Calculated properties

Task: estimate the r²SCAN+U result for CrSb3O6 [R3c].
Answer: cell volume per atom 16 A^3/atom